At the DFT (r2SCAN) level, tetragonal bismuth cobaltate (P4mm) shows a modulus of elasticity in shear of 41 GPa and a Young's modulus of 106 GPa.
At the DFT (PBE) level, elemental boron (Cmce) shows a modulus of elasticity in shear of 270 GPa and a Young's modulus of 609 GPa. Measurements on B (phase not stated) find a shear modulus of 180 GPa (vapour-deposited filament with thin tungsten boride core, amorphous to extremely fine-grained) and a Young's modulus of 380 GPa (fiber).
At the DFT (r2SCAN) level, caesium silver bismuth bromide double perovskite shows a modulus of elasticity in shear of 10 GPa and a Young's modulus of 25 GPa. When Cs2AgBiBr6 (Fm-3m) is measured, the Young's modulus is 22.6 GPa.
At the DFT (r2SCAN) level, B2 RhZn shows a modulus of elasticity in shear of 84 GPa and a Young's modulus of 220 GPa.
According to DFT (r2SCAN), YbLuBeSi2 (Cmmm) has a modulus of elasticity in shear of 60.1 GPa and a Young's modulus of 145 GPa.
According to DFT (PBE), PdPt4Ga2Al (Pbam) has a modulus of elasticity in shear of 43.4 GPa and a Young's modulus of 120 GPa.
According to DFT (r2SCAN), CoAlSi (Pnma) has a modulus of elasticity in shear of 48 GPa and a Young's modulus of 130 GPa.
At the DFT (r2SCAN) level, CaAgPb (P-6m2) shows a modulus of elasticity in shear of 28 GPa and a Young's modulus of 71 GPa.